[HSE06 hybrid DFT] interstitial O near SiO2 on Si-strained Si0.75Ge0.25(110), 0.3 Å into the Si0.75Ge0.25 from interface 1, bonded to 2 Si at charge 0, bonded to 2 Si at charge -2 (remark: one site in one model; one charge is only metastable; this method missed its lab check): transition level above valence band of Si0.75Ge0.25 (0/-2) = 2.44 eV, transition level below conduction band of Si0.75Ge0.25 (0/-2) = -1.54 eV, transition level above valence band of amorphous SiO2 (0/-2) = 6.25 eV, transition level below conduction band of amorphous SiO2 (0/-2) = 1.22 eV